Within DFT-LDA, MnAl2Te4 (space group I-42m) is found to have a mean atomic volume of 29.6 Å³ per atom.

Within DFT (PBEsol), YRu2Cu2C (space group P4/mmm) (same cell size and shape as YRu2Zn2C) is found to have an out-of-plane (c-axis) ρλ product of 13.98 10⁻¹⁶ Ω m².

AgBiOTe (space group P4/nmm) (+1.5% shear strain between [001] and [110]) was studied in SevenNet-l3i5 (machine-learned potential) (remark: doubtful: the differences between the cells may be largely numerical noise or rounding; without LO-TO splitting), where its maximum zone-center phonon frequency (no LO-TO splitting) equals 354 cm^-1.

Within SevenNet-0 (machine-learned potential), Cd2Ni3Si (space group R-3m) is found to have an enthalpy of formation of -0.24 eV/atom.

Mn2FePt9 (space group P-3m1) was studied in PET-OMat-S (machine-learned potential), where its mean atomic volume equals 15.0 Å³ per atom.

Zr2TiAu (space group P4/mmm) (-0.8% isotropic strain within the (100) plane) was studied in PET-OMat-S (machine-learned potential), where its mean atomic volume equals 19.9 Å³ per atom.

Within MACE-MPA-0 (machine-learned potential), Al4NP2Sb (space group P-4m2) (-1.6% isotropic strain within the (110) plane) is found to have an E(ε) − E(0) of 3.969 meV/atom and a mean in-plane stress (negative in compression) of -2.090 GPa.

ZrPt2SSe5 (space group P3m1) (uniaxial [0001] strain of +1.5%) was studied in r²SCAN+D3(BJ), where its lattice constant a equals 3.702 Å, its lattice parameter c equals 16.79 Å, its ρ_calc equals 7.568 g/cm3, its average nearest-neighbor distance ⟨dNN⟩ equals 2.546 Å, its min. S–1NN distance equals 2.435 Å and its d_max from S to its first coordination shell equals 2.435 Å.